Computed values

r2SCAN+rVV10 run on α-cristobalite SiO2(101) slab terminated by 4.9 single Si–OH groups per nm² of surface, etch step (*O)2SiF2 + CHF3(g) → (*O)SiF3 + *OCHF2 (CHF3 breaking the Si-O back bond; once the site has reacted with 1 HF), 1.63 nm² surface cell finished: new Si-F bond length in the product = 1.56 angstrom, new O-C bond length in the product = 1.38 angstrom
r2SCAN+rVV10 run on amorphous Si3N4 with 4.3 F and 4.3 NH per nm², etch step (*N)2SiF2 + CF4(g) → (*N)SiF3 + *N(CF3) (CF4 breaking the Si-N back bond; once the site has reacted with 1 HF), at the Si that starts bonded to F at 1.58, F at 1.58, N at 1.72 and N at 1.74 Å, whose 1.72 Å bond breaks, 1.16 nm² cell (remark: its edge-sharing tetrahedra may be unusually reactive; one patch of a glass that a learned potential made; one site of one small amorphous model; the surface is metastable, as it has a lower form) finished: new Si-F bond length in the product = 1.57 angstrom, new N-C bond length in the product = 1.40 angstrom
r2SCAN+rVV10 run on Si(100)-(2×1):Cl with one Cl per dimer atom, etch step (*Si)2(*SiCl)Si• + CF4(g) → (*Si)2(*SiCl)SiF + CF3(g) (the dangling bond taking F from CF4), 1.18 nm² surface cell finished: new Si-F bond length in the product = 1.60 angstrom
r2SCAN+rVV10 run on Si0.5Ge0.5(100)-(2×1) with one H per dimer atom, etch step (*Ge)2(*GeH)SiH + HF(g) → (*Ge)2SiHF + *GeH2 (HF breaking the Si-Ge dimer bond), 1.22 nm² cell, Si site starting with one 1.49 Å bond to H and 2.38, 2.39 and 2.44 Å bonds to Ge (remark: one random arrangement of the alloy) finished: new Si–F bond length in the product = 1.61 angstrom, new Ge–H bond length in the product = 1.53 angstrom